First-principles data

a-InGaZnO4, In atom (with a share of the trapped electrons; neighbours O at 2.23, 2.23, 2.25 and 2.41 Å; nearest metal In at 2.98 Å; 1.84 Å from the defect) at an O vacancy holding one H (charge -1; as H on metal; the missing O was bonded to 3 In; nearest metals In at 1.7 Å, In at 1.8 Å, In at 2.2 Å, Zn at 3.1 Å and In at 3.2 Å) / DFT (r2SCAN) (remark: such values missed their lab check, which had only other elements; a learned potential made the glass; it may ionize in a larger cell; metals trap two of the electrons, and in HSE06 such forms are almost never as stable as charge +1; the sign means little, as η is near 1) / quadrupole coupling C_Q of ¹¹⁵In: -124 MHz / field-gradient asymmetry η: 0.90
zinc-blende GaAs (space group F-43m), Ir on Ga's site, charge 0, spin 1, about Cs symmetry, nucleus: As with 4 Ga at 2.45 to 2.46 Å, 6.19 Å from the atom with the most spin, mean of 4 alike / DD-PBE0 on HSE06 geometries (remark: the ground state is unsure) / quadrupole coupling eQVzz/h of ⁷⁵As: 7.00 MHz / net spin on the atom (in its Voronoi cell): 0.022 electrons
bare monoclinic-phase HfO2 (-111) substrate, Cl atom (in Cl3Si; bonded to Si, and to Hf of the surface; Cl-Si 2.15 Å, Cl-surface Hf 2.93 Å) of the adsorbed product of the step SiCl3* → SiCl2* + Cl* (earlier: Si2Cl6 dissociates at its bond to SiCl3; SiCl3 = trichlorosilyl), coverage 0.76 × 10¹⁴ cm⁻² / r2SCAN on r2SCAN+rVV10 geometries (remark: the product may have lower forms) / Bader charge of Cl (ground state): -0.73 e / Bader charge of Cl (with the core hole, counting its charge): -0.02 e / adsorbate's gain of Bader electrons with the core hole (which overstates the charge transfer): 0.21
alpha-alumina, La_Al–Cu_i, charge 0, spin 1/2, about C1 symmetry, nucleus: La with 9 O at 2.15 to 2.95 Å, part of the defect, 2.78 Å from the atom with the most spin / hybrid DFT (HSE06) (remark: this charge is never the stable one) / net spin on the atom (in its Voronoi cell): 0.084 electrons / net s spin on the atom (in its PAW sphere): 0.003 electrons / net p spin on the atom (in its PAW sphere): 0.008 electrons / net d spin on the atom (in its PAW sphere): 0.029 electrons / net f spin on the atom (in its PAW sphere): 0.030 electrons
elementary step ScBr3* → ScBr2* + Br* on Al3Sc(111) (Al/Sc termination, CH3CH(CH2)CH3 precoverage 3.4 nm⁻²), surface cell area 1.16 nm² / optB88-vdW//rev-vdW-DF2 (remark: the same calculation in rev-vdW-DF2 missed its lab check on clean surfaces' barriers; the barrier may be too high, as the path starts above the reactants' lowest state; the saddle has no imaginary mode on a rigid slab; the layer rearranges into a higher form than its reference, and a lower one may exist; any barrier to entering the layer is left out) / energy of the transition state relative to the gas-phase reactant: -0.97 eV
α-cristobalite SiO2(101) with single silanols (one OH per surface Si) at 4.9 per nm², reaction O-Ga(NMe2)2* + H → O-Ga(NMe2)* + HNMe2 (ligand's removal by a hydrogen atom; following O-H* + Ga(NMe2)3 → O-Ga(NMe2)2* + HNMe2; the grafted Ga is bonded to one O and one OH of the surface), 1.63 nm² surface cell / r2SCAN+rVV10 / zero-point correction to the adsorption energy before reaction: 0.03 eV / zero-point correction to the reaction energy (from the separated reactants to the separated products): 0.24 eV
tellurium-I, Mo_i defect / hybrid DFT (HSE06) (remark: an unsure finite-size correction; a lower state may be missing; a charge may not be stable; this method missed its lab check on levels) / emission width at 300 K (electron capture at charge +2): 0.18 eV
the reaction HCOOH* → COOH* + H* on Ir(211) precovered with 1.6 (MeCp) per nm², 1.82 nm² cell / RPBE//rev-vdW-DF2 (remark: any barrier to entering the layer is left out) / energy of the transition state relative to the gas-phase reactant: -0.14 eV
single CO on free-standing 1L 1H-MoS2 (one molecule) with one Mo and all six of its S neighbours missing / r2SCAN+rVV10 (remark: r2SCAN+rVV10 missed its lab check on the few such cases measured; the empty opening is metastable; one such state, which may not be the lowest) / energy relative to the free gas (chemisorbed): -2.56 eV
reaction MoH2Cp2* + H* → MoH2(Cp)* + CpH* on Mo(321) precovered with 10.8 H per nm², surface cell area 1.67 nm² / rev-vdW-DF2 (remark: this method missed its lab check on clean surfaces' barriers; a lower path, on which other bonds change too, may exist; only an estimate, as no saddle converged; the clean surface's cell may differ in width; the clean surface's value is doubtful) / energy of the transition state less that on the clean surface, both relative to the gas: 2.16 eV
amorphous mixed oxide of indium, gallium and zinc in the atomic proportions 4:1:1, O atom (neighbours Ga at 1.94 Å (which has 3 O), In at 2.05 Å (4 O), In at 2.30 Å (6 O), In at 2.33 Å (6 O); 3.17 Å from the defect) at an O vacancy holding one H (charge -1; as H on metal; the missing O was bonded to 2 In, 1 Ga and 1 Zn; nearest metals In at 1.7 Å, Ga at 1.8 Å, Zn at 2.3 Å, In at 2.5 Å and Zn at 3.8 Å) / LAK on r2SCAN geometries (remark: such values missed their lab check; a learned potential made the glass; metals trap two of the electrons, and in HSE06 such forms are almost never as stable as charge +1) / quadrupole coupling C_Q of ¹⁷O: -4.72 MHz / field-gradient asymmetry η: 0.36
dissociation of adsorbed CH3CH(CH3)NH2 into CH3CH(CH2)NH2* and H* on Al-terminated NiAl(100) / RPBE//rev-vdW-DF2 / activation barrier from the adsorbed reactant: 1.23 eV / energy of the transition state relative to the gas-phase reactant: 0.41 eV
C (space group Fd-3m), B on C's site next to Sn on C's site, charge 0, spin 1/2, about C3v symmetry, nucleus: C with 3 C at 1.50 to 1.51 Å and 1 Sn at 1.89 Å, 3.16 Å from the atom with the most spin, mean of 3 alike / hybrid DFT (HSE06) / isotropic ¹³C hyperfine coupling a: 5.15 MHz / axial ¹³C hyperfine coupling b (A∥ = a + 2b): 3.92 MHz / net spin on the atom (in its Voronoi cell): 0.029 electrons / net s spin on the atom (in its PAW sphere): 0.001 electrons / net p spin on the atom (in its PAW sphere): 0.018 electrons
amorphous mixed oxide of indium, gallium and zinc in the atomic proportions 2:3:1, O atom (bonded to 2 In and 1 Ga; to 3 In and 1 Ga without the defect; 3.43 Å from the defect) at interstitial H (charge -1; as a hydroxyl; nearest metals In at 2.6 Å, Ga at 2.6 Å, In at 2.7 Å, Ga at 2.8 Å and In at 2.8 Å) / DFT (r2SCAN) (remark: not checked against measurements; a learned potential made the glass; metals trap two of the electrons, and in HSE06 such forms are almost never as stable as charge +1; includes a lasting rearrangement of the glass; without the cell's charged background, about 0.2 eV higher per unit of positive charge; with the core hole its sign may differ) / initial-state O 1s binding-energy shift (relative to its element's mean in the defect-free film): -0.65 eV / initial-state O 1s binding-energy shift (relative to the same atom without the defect): -0.26 eV
ordered Hf0.5Zr0.5O2 (space group Pc, #7), W_Hf defect, polar orthorhombic phase, Hf and Zr in alternate (001) planes, charge -2, spin 1, about C1 symmetry, nucleus: Zr with 7 O at 2.04 to 2.27 Å, 3.42 Å from the atom with the most spin / hybrid DFT (HSE06) (remark: hardly checked against measurements for such a metal; this charge is never the stable one; the isotropic part lacks core polarization) / axial ⁹¹Zr hyperfine coupling b (A∥ = a + 2b): 0.46 MHz
gaseous Zn(GeH3)Cl, name: chloro(germyl)zinc / binary-encounter-Bethe (BEB) theory on G0W0 levels//ωB97X-D3(BJ) (remark: not checked against measurements) / total electron-impact ionization cross section at 100 eV: 10.7 Å² / total electron-impact ionization cross section at 200 eV: 8.50 Å² / total electron-impact ionization cross section at 500 eV: 5.18 Å² / total electron-impact ionization cross section at 1000 eV: 3.24 Å²
gaseous TiCl3(dmae), name: trichloro(2-dimethylaminoethoxo)titanium / G0W0@ωB97X-D3(BJ)//ωB97X-D3(BJ) (remark: not checked against measurements) / binding energy of occupied level 1 (counted from the highest, with levels of like energy grouped): 10.4 eV / binding energy of occupied level 2 (counted from the highest, with levels of like energy grouped): 10.5 eV / binding energy of occupied level 3 (counted from the highest, with levels of like energy grouped): 10.7 eV / binding energy of occupied level 4 (counted from the highest, with levels of like energy grouped): 11.0 eV / binding energy of occupied level 5 (counted from the highest, with levels of like energy grouped): 11.6 eV / binding energy of occupied level 6 (counted from the highest, with levels of like energy grouped): 11.9 eV
trinickel silicide (Ni3Si) (space group Pm-3m, #221), iridium impurity atoms dissolved, element-rich limits at μi = μi(pure element) or where a vacancy formation energy reaches zero, other compounds neglected / DFT (r2SCAN) (remark: this method missed its lab check) / equilibrium activation energy of diffusion by Ni vacancies, from its most stable site (Ni-rich): 2.84 eV / equilibrium activation energy of diffusion by Ni vacancies, from its most stable site (Si-rich): 2.26 eV
Ni (space group Fm-3m), (557) surface, unreconstructed, vicinal to (111) / DFT-PBEsol (remark: not checked against measurements) / work function: 5.04 eV [experiment: Ni (Fm-3m): work function 4.96 eV (average value)]
Si_Ta in a-Ni50Ta50, averaged over sites / DFT (r2SCAN) (remark: not checked against measurements; a learned potential made the glass; only 2 sites gave a value; sites were chosen for an easy hop of the host's atom) / barrier to hop into a neighbouring Ta vacancy: 0.64 eV
the reaction CH3CCHCCH2* → CH2CCHC* + CH3* on Co/Si-terminated CoSi2(110) / harmonic transition-state theory on rev-vdW-DF2 (remark: this method missed its lab check on barriers) / log10 of the forward rate constant in s⁻¹ (200 °C): -3.8 / log10 of the forward rate constant in s⁻¹ (300 °C): -0.8 / log10 of the forward rate constant in s⁻¹ (400 °C): 1.3 / log10 of the backward rate constant in s⁻¹ (300 °C, per site at unit coverages): 5.4
reaction 7 AlH3(N(CH3)3)(g) + ZrF4(g) → ZrAl3(s) + 4 AlH2F(g) + 7 N(CH3)3(g) + 13/2 H2(g) / rev-vdW-DF2 (remark: this method missed its lab check, putting depositions too far uphill) / electronic reaction energy: 2.78 eV / reaction free energy with each gas at 1 bar (200 °C): -3.67 eV / reaction free energy with each gas at 1 bar (300 °C): -4.89 eV / reaction free energy with each gas at 1 bar (400 °C): -6.12 eV
SiH2OC(CH3)(CHC(CH3)(O))* → SiH2* + acac* on Pt(111), acac: acetylacetonate / RPBE//rev-vdW-DF2 (remark: not checked against measurements) / reaction energy (each species adsorbed separately): 0.37 eV
amorphous Ga2O3, Ga atom (bonded to 5 O; 3.74 Å from the defect) at an O vacancy (charge +2; the missing O was bonded to 3 Ga; nearest metals Ga at 2.2 Å, Ga at 2.5 Å, Ga at 2.5 Å, Ga at 3.0 Å and Ga at 3.6 Å) / LAK on r2SCAN geometries (remark: such values missed their lab check; a learned potential made the glass; the sign means little, as η is near 1) / quadrupole coupling C_Q of ⁷¹Ga: -5.7 MHz
clean Ge(001)-(2×1), reaction H2O(g) → OH* + H* (dissociative adsorption; OH goes to the Sn atom and H to the Ge atom) at neighbouring atoms of two dimers in one row (bare Ge and bare Sn), 2.56 nm² surface cell / r2SCAN+rVV10 (remark: not checked against measurements) / adsorption energy before reaction (negative if bound): -0.68 eV / reaction energy (from the separated reactants to the product): -0.74 eV
silicon carbodiimide nitride (Si2CN4) (space group Aea2, #41), Ru_Si defect / r2SCAN with HSE06 band edges (remark: less sure for a partly filled d or f shell; the carriers may be the host's own; a charge may not be stable; the host's gap may be too narrow) / transition level above valence band (-1/-2): 4.49 eV / transition level below conduction band (-1/-2): 1.28 eV
Zn_Hf defect near the interface between amorphous HfO2 and the amorphous In3GaZn2O8 beneath it, 5.4 Å from interface 1 in a-HfO2, coordinated by 6 O / hybrid DFT (HSE06) (remark: one site in one model; involves a charge at which the stack's own anions bond to each other; this method missed its lab check) / transition level above valence band of amorphous In3GaZn2O8 (0/-2): 1.25 eV / transition level below conduction band of amorphous In3GaZn2O8 (0/-2): 1.01 eV / transition level above valence band of amorphous HfO2 (0/-2): 1.72 eV / transition level below conduction band of amorphous HfO2 (0/-2): 3.83 eV
rearranged clean β-Si3N4(0001) + 9.3 Cl(ads) per nm², removal of one surface atom as SiCl4(g), 1.50 nm² surface cell / HSE06//r2SCAN+rVV10 (remark: not checked against measurements; a rebuilt layer, which a real surface needn't reach; an upper bound) / removal energy (at the easiest site found, with any ligands taken from the surface): 0.75 eV
O2 adsorbed on the Rh(211) surface with 1.7 preadsorbed EtCp ligands per nm², surface cell area 1.78 nm² / rev-vdW-DF2 (remark: this method missed its lab check on clean surfaces; it may split as it lands) / adsorption energy (negative if bound): -2.34 eV
unsupported c-ZrO2(111) film (P-43m, 5 cation layers), under -4.5% in-plane biaxial strain, no adsorbates, symmetry fixed / one-shot HSE06 on r2SCAN+rVV10 orbitals and geometries (remark: not checked against measurements; keeps its phase only while its symmetry is held; the k-mesh can miss a band edge) / electron affinity (from the bulk band edge, polarization's positive face): 2.79 eV / electron affinity (from the bulk band edge, polarization's negative face): 2.43 eV
hydroxylated h-La2O3(0001) (10.0 OH nm⁻²), band of the O-H stretch of hydrogen-bonded OH bonded to Hf and two La (one mode per cell) at the reacting site before the step O-H* + O-HfCl3* → (O)2HfCl2* + HCl (earlier: HfCl4 binds at O-H and loses Cl as HCl), cell area 1.2 nm² / rev-vdW-DF2 (remark: one of several forms of this termination) / mean length of the stretching bonds: 0.986 Å
single Ti atom adsorbed on clean orthorhombic NiSi(010) (Pnma axes, b shortest) / r2SCAN+rVV10 (remark: the thin slab distorts; the surface is metastable, as it has a lower form) / distance to the nearest Ni atom (at the easiest hop's saddle): 2.28 Å / height above the clean surface's outermost atom (at the easiest hop's saddle): 0.31 Å / Bader charge (at the easiest hop's saddle): 1.30 e / magnitude of its Hirshfeld spin moment (at the easiest hop's saddle): 0.00 μB